tantalum nitride [P-6m2], in the WN lattice by PBE → mean density of states in a window of roughly ±0.2 eV centred on EF 0.031 states/eV per atom, G_VRH 281.6 GPa, Young's modulus (Voigt–Reuss–Hill average) 690.3 GPa, elastic stiffness c11 789.9 GPa, elastic stiffness c12 271.1 GPa, elastic stiffness c13 188.0 GPa [expt.: unstrained TaN (hexagonal): Young's modulus 590 GPa]